Simulation summary

compound, space group, system, theory, density of states within about 0.2 eV of the Fermi energy [states/eV per atom]
Pd₃Zn₂Al₂, "R3̄m, no. 166", -, mTASK, 0.222
Y₅GeTe₄, "I4/m, no. 87", "(001) slab, 6.0 Å slab", HSE06, 0.432
Ti₃Ge, "Cmcm, no. 63", "(001) slab, 9.1 Å slab", LDA, 1.368
SrIrSi, "P2₁3, no. 198", "(001) slab, 6.4 Å slab", PBEsol, 0.474